Calculated properties

## AgBiIn₄S₈ (space group R3m, no. 160)
HSE06 results
optical permittivity ε_opt: 7.10
index of refraction (n): 2.67
birefringence Δn: 0.090
sub-bandgap reflectance: 0.206
optical polarizability: 53.7 Å³ per formula unit

## CdV2O6 (space group C2/m)
HSE06 results
optical permittivity ε_opt: 4.00
index of refraction (n): 2.00
birefringence Δn: 0.140
sub-bandgap reflectance: 0.111
optical polarizability: 14.6 Å³ per formula unit

## Ca₃AsCl₃ (space group Pm3̄m, no. 221)
r²SCAN and r²SCAN+rVV10 results
optical permittivity ε_opt: 4.12
ionic dielectric constant: 5.20
index of refraction (n): 2.03
birefringence Δn: 0.000
sub-bandgap reflectance: 0.116
optical polarizability: 22.7 Å³ per formula unit

## Gd₄Zr₃O₁₂ (space group P1, no. 1)
r²SCAN and HSE06 results
optical permittivity ε_opt: 4.12
ionic dielectric constant: 17.8
index of refraction (n): 2.03
birefringence Δn: 0.039
sub-bandgap reflectance: 0.115
optical polarizability: 31.2 Å³ per formula unit